formula; symmetry; system; theory; remark; result
initially bare MgO(100), after replacing 2.8 O per nm² by 2 F each; -; removal of one surface atom as MgF2(g), in-plane supercell area: 1.41 nm2; RPBE//r²SCAN+rVV10; "not checked against measurements; a rebuilt layer, which a real surface needn't reach; an upper bound"; energy cost of removal at the easiest site found, with any ligands abstracted from the surface 3.86 eV
BaSi2; P6/mmm; r2SCAN structure; PBEsol + Boltzmann transport with a constant mean free path; "the same calculation in r2SCAN missed its lab check; the lattice has imaginary phonons at 295 K in one or more functionals; so anisotropic that a polycrystal's value can lie far from the mean"; "ordinary low-field Hall coefficient RH for B ∥ a at 295 K (negative for electrons) -0.332 ×10⁻¹⁰ m³/C; ordinary part of the weak-field Hall coefficient at 295 K for H//c (RH < 0 if electron-like) -1.07 ×10⁻¹⁰ m³/C; directionally averaged low-field Hall coefficient R0 at T = 295 K -0.579 ×10⁻¹⁰ m³/C"
clean (111) surface of copper; -; "reaction Ru(tmm)(CO)3 → Ru(tmm)(CO)2* + CO* (Ru(tmm)(CO)3 = tricarbonyl(trimethylenemethane)ruthenium) at a full inhibitor layer of 1-hexyne (bound by BuCCH → C6H9* + ½ H2; 6.1 per nm²), 1.48 nm² periodic slab, gas held at 10 Pa"; transition-state theory on optB88-vdW//r²SCAN+rVV10; "not checked against measurements; a surface atom is drawn up, over an unknown barrier; from a constrained structure, not a true saddle; its electronic state is in doubt; the final products' energy is unknown; with estimated vibrations"; "log10 of net reaction events per site per second at 150 °C, disregarding competing reactions -35.1; log10 of net reaction events per site per second at 250 °C, disregarding competing reactions -28.5; log10 of net reaction events per site per second at 350 °C, disregarding competing reactions -24.0"
monoclinic (P21/c) HfO2; -; clamped to the polar phase's (011) plane at +2% biaxial strain, in its own lowest orientation; r²SCAN+rVV10; not checked against measurements; total energy relative to the ferroelectric orthorhombic (Pca2_1) film 27.6 meV per formula unit
an isolated pair of neutral K and Re atoms; -; lowest electronic state found, positive if the Re end is positive; scalar-relativistic r²SCAN; -; "electric dipole moment μ(r = 0.7 Å) 0.40 D; electric dipole moment μ(r = 0.8 Å) 2.08 D; electric dipole moment μ(r = 0.9 Å) 0.10 D; electric dipole moment μ(r = 1 Å) 0.01 D; electric dipole moment μ(r = 1.1 Å) 0.49 D; electric dipole moment μ(r = 1.2 Å) 0.45 D"
neutral H atom interacting with a neutral Sr atom in vacuum; -; lowest-energy electronic solution found, interaction potential in units of the bare nucleus–nucleus Coulomb energy; scalar-relativistic r²SCAN; not checked against measurements; "screening function φ(0.6 Å) 0.0717; screening function φ(0.7 Å) 0.0521; screening function φ(0.8 Å) 0.0385; screening function φ(0.9 Å) 0.0285; screening function φ(1 Å) 0.0209; screening function φ(1.1 Å) 0.0150"
organosilicate glass (SiCOH) with one methyl group to each Si (modelled as Si22C22O33H66); -; reaction Si-CH3 + H2 → Si-H + CH4 of one molecule with one Si-CH3 bond, at one 1.86 Å bond picked for a low transition state, with the attacked Si bonded to 2 O and 2 C, and the leaving C to 3 H and 1 Si at angles of 110°, 111° and 112° to the bond; transition-state theory on r²SCAN+rVV10; "not checked against measurements; the glass is a bond-switching model; other bonds change too; may be several orders of magnitude too high; no tunnelling or back reaction"; "log10(k/s⁻¹) at 25 °C, with the molecule already next to the bond -37.7; log10(r/s⁻¹) for the per-bond rate r at 25 °C and an equilibrium gas pressure of 1 bar -41.3"
Co on the Ni site at the (110) twin boundary in MnP-type NiSi; -; 1.47 at/nm² of solute; r²SCAN + Landauer transport; "this method missed its lab check on pure metals' clean boundaries; the solute hardly binds there; the solute's site lies off the boundary plane; may not be converged"; "change in specific resistance relative to the clean grain boundary -0.020 fΩ m²; ASR (area-specific resistance) 1.15 fΩ m²; average electron reflection coefficient 41.1 %; ballistic Landauer conductance per unit area 0.3566 ×10¹⁵ S/m²"
clean (110) surface of tungsten; -; "reaction Hf(NMe2)4 → C8H23HfN4* + H* (by C-H scission; Hf(NMe2)4 = tetrakis(dimethylamido)hafnium) at a full inhibitor layer of methoxytrimethylsilane (bound by SiMe3(OMe) → SiC4H11O* + ½ H2; 2.7 per nm²), 1.48 nm² periodic slab, gas held at 10 Pa"; transition-state theory on rev-vdW-DF2//r²SCAN+rVV10; "not checked against measurements; an unconfirmed saddle; assumes that the H is carried off; with estimated vibrations"; "log10 of net reaction events per site per second at 150 °C, disregarding competing reactions -16.1; log10 of net reaction events per site per second at 250 °C, disregarding competing reactions -14.3; log10 of net reaction events per site per second at 350 °C, disregarding competing reactions -13.1"
wurtzite Ga0.75Sc0.25N alloyed with Lu at 16.7% of the cation sites; -; unstressed single-domain crystal, disorder represented by a single Ga28Sc12Lu8N48 quasirandom cell; r2SCAN meta-GGA; not checked against measurements; "piezoelectric tensor component e33 2.16 C/m2; piezoelectric tensor component e31 -0.56 C/m2; piezoelectric tensor component e15 -0.22 C/m2; e31,f piezoelectric coefficient of a substrate-clamped film -1.96 C/m2"
amorphous TiO2 with 4.1 OH per nm²; -; "reaction [C5H6N]* + Ru(tmm)(CO)3 → [C5H6N]Ru(tmm)(CO)2* + CO (Ru(tmm)(CO)3 = tricarbonyl(trimethylenemethane)ruthenium) at a full inhibitor layer of pyridine (bound by pyridine + H* → C5H6N*; 1.4 per nm²), less one molecule per cell,, 1.46 nm² cell, gas at 10 Pa"; transition-state theory on rev-vdW-DF2//r²SCAN+rVV10; "not checked against measurements; an unconfirmed saddle; one patch of a glass that a learned potential made; with estimated vibrations"; log10 of the forward rate constant from the adsorbed state (s⁻¹) at 250 °C -6.7
amorphous In-Ga-Zn-O (In:Ga:Zn = 1:3:2); -; "Ga atom (bonded to 4 O; 2.67 Å from the defect) at an O vacancy holding two H (charge +2; as one H on metal and a hydroxyl; the missing O was bonded to 2 In and 1 Ga; nearest metals Ga at 1.9 Å, In at 2.1 Å, In at 2.2 Å, Ga at 3.2 Å and Ga at 3.2 Å)"; HSE06 on r²SCAN geometries; "such values missed their lab check; a learned potential made the glass"; ⁷¹Ga quadrupole coupling C_Q (eQV_zz/h) 18.7 MHz
gaseous SiMe(NHMe); -; name: methyl(methylamido)silicon; binary-encounter-Bethe (BEB) theory on Hartree-Fock orbitals with an ωB97M-V threshold; not checked against measurements; "σ_max (total electron-impact ionization) 11.7 Å²; electron energy at the ionization cross section maximum 68 eV"
the gas-phase dissociative ionization e⁻ + c-C4H2F4 → C4HF4 (SMILES FC1(F)[C]=CC1(F)F) + H⁺ + 2 e⁻; -; parent molecule: 3,3,4,4-tetrafluorocyclobutene; ωB97M-V//ωB97X-D3(BJ); -; 0 K thermochemical limit for the reaction 18.46 eV
tetragonal Nb4N3; I4/mmm, No. 139; Co dopant on a N site (CoN), lowest of the nonequivalent sites, elemental-reference or zero-vacancy-energy bounds for the rich limits, equilibrium with other compounds disregarded; r2SCAN meta-GGA; not checked against measurements; "defect formation energy of dissolved Co, Nb-rich chemical potentials, bulk Co reference 2.86 eV; defect formation energy of dissolved Co, N-rich chemical potentials, bulk Co reference 5.04 eV"
D022 NbAl3; I4/mmm, No. 139; TiAl3 prototype, Pearson symbol tI8; r2SCAN meta-GGA; not checked against measurements; "closed electron pocket share of the Fermi surface area 42 %; Sh,closed/SFS (area ratio, closed hole pockets to total Fermi surface) 58 %"
Ti on Al's site in a stack of amorphous Al2O3 between TiN(001) electrodes with 5.2 more O per nm²; -; 2.2 Å from the electrode's outer plane at interface 1, at a site bonded to 1 N + 5 O, 8.6×10¹³ per cm²; LAK; one site in one model; "Bader electrons gained by the electrode from the defect 0.31; QTAIM atomic charge of Ti 2.35 e"
Si0.5Ge0.5(001) 2×1 surface with spectator H adatoms away from the reaction site; -; reaction Cl* + H* → HCl(g) (recombinative desorption) at the two atoms of one dimer (Si-Cl and Si-H), 2.46 nm² simulation cell; rev-vdW-DF2//r²SCAN+rVV10; "r2SCAN+rVV10 missed its lab check on barriers; no saddle was found; one random arrangement of the alloy"; ΔE‡ 2.72 eV
Si dangling orbital (•Si≡Ge2O) in the near-interface region of HfO2/SiO2 on (001)-oriented Si0.75Ge0.25 strained to the Si lattice; -; 0.4 Å into the Si0.75Ge0.25 from interface 4, the lower (001) face of Si0.75Ge0.25 against SiO2, total charge 0, reaction: Si-H + NH3 → Si-NH2 + H2; RPBE; "one path at one site in one model; not checked against measurements"; activation energy of the forward reaction 2.55 eV
Si–Si scission in Si(SiH3)F2-SiH3 (Si cluster model) by HO2⁻ in water without O–O scission; -; 3 extra explicit H2O, [etchant] = 1 M, associative pathway; LC-ωPBE-D3(BJ)/SMD//B3LYP-D4; "this method missed its lab check; no saddle was found, so a constrained structure stands in for it"; G_rel of the 1st TS (forming Si–O bond, 25 °C, zero at separated reactants) 21.4 kJ/mol
SiMe3(OEt) adsorbed on bare α-MoO3(010); -; molecular adsorption, coverage 0.77 nm⁻²; r²SCAN+rVV10; "the gap nearly closes, so it's sensitive to the cell and method; at best metastable, as a reacted form is lower in r2SCAN+rVV10"; nearest nonbonded approach of adsorbate H to surface O 2.63 Å
Cu2O(100) with a bridging OH density of 5.6 nm⁻², as a model of the native oxide on Cu; -; "reaction [C6H6N]* + MoCl5 → Cl* + [C6H6N]MoCl4 at a full inhibitor layer of aniline (bound by aniline + OH* → C6H6N* + H2O; 4.2 per nm²), less one molecule per cell,, 1.43 nm² periodic slab, gas held at 10 Pa"; transition-state theory on rev-vdW-DF2//r²SCAN+rVV10; "not checked against measurements; a structure isn't fully relaxed; from a constrained structure, not a true saddle; the adsorbed precursor is ionized, so this holds only at about one per cell; with estimated vibrations"; "log10 of net reaction events per site per second at 250 °C, disregarding competing reactions -3.3; log10 of net reaction events per site per second at 400 °C, disregarding competing reactions -2.4; log10 of net reaction events per site per second at 550 °C, disregarding competing reactions -2.0"
gas-phase reaction Ta(iBu)Cl4 → TaCl4 + iBu; -; -; CCSD(T)//PBE0-D3(BJ); -; bond dissociation energy at 298 K (as an enthalpy) 221.0 kJ/mol
NiAl; Pm-3m; Fe migration by the vacancy mechanism, on Al's site, paired with a vacancy of Al; r2SCAN meta-GGA; -; "QTAIM (Bader) net atomic charge of Fe at the saddle point 0.63 e; magnetic moment of Fe at the transition state 3.32 μB; relaxation volume ΔV_rel at the transition state -0.6 Å³; d_min(Fe-Ni) at the TS 2.30 Å"